At the LDA level, Zn2MgO3 in I4/mmm (under uniaxial strain of -2.25% in the [001] direction) shows an electron band mass of 0.25 mₑ.
At the LAK level, NaNCO in R3m shows an electron band mass of 0.60 mₑ.
At the PBE+SOC level, rutile SnO2 (at p = 3 GPa) shows an electron band mass of 0.19 mₑ. Experiment gives SnO2 (P42/mnm) at ambient pressure an electron mass of 0.3 m_e (density-of-states).
At the r2SCAN level, B2NP in P3m1 shows an electron band mass of 0.40 mₑ.
At the PBEsol level, cooperite (PtS) (under uniaxial strain of -1.5% in the [001] direction) shows an electron band mass of 1.12 mₑ.
At the GLLB-SC level, ordered Sc0.5Al0.5N in R-3m (biaxially strained by +1.6% in the (0001) plane) shows an electron band mass of 0.43 mₑ.
At the LDA level, AlBP2 in P-4m2 shows an electron band mass of 0.43 mₑ.
According to PBE, wurtzite MgTe in P63mc has an electron band mass of 0.18 mₑ.